Computed values

Formula; Space group; Case; Method; Remark; Result; measured
Ag2Ta8O21; #12; neutral oxygen monovacancy (V_O) (site 6 of 8), 31-atom cell; DFT (PBEsol); -; "total magnetization of the cell 1.95 μ_B; largest single-site spin moment (m_max) 0.446 μ_B"; -
zinc(II) selenide (ZnSe); -; (110) slab, 6.0 Å film; HSE06@PBE; -; theoretical band-gap energy 2.9 eV; bulk ZnSe (F-43m): band gap 2.8 eV (0 K)
TiWTaC3; #44; neutral tungsten monovacancy (V_W), 30-atom cell, from the pure elements; rSCAN; doubtful: it includes the strain energy of another functional's geometry; formation enthalpy 2.8 eV; -
PtCoO2 delafossite(11-20); -; 7.0 Å film; DFT (PBEsol); -; work function Φ 4.6 eV; -